Computed values

Calculations on the band of the rock of SiH3 bonded to Ge (4 modes per cell) at the reacting site after the step Si2H6(g) → SiH3* + SiH3* (at neighbouring atoms of two dimers in one row (bare Ge and bare Ge)) on Si(001)-2×1 with adsorbed H on all spectator sites (simulation cell of 2.4 nm²) with rev-vdW-DF2 (remark: not checked against measurements; the product may have lower forms) yield an IR band intensity per simulation cell (electric field along the surface normal) of 1.8 km/mol.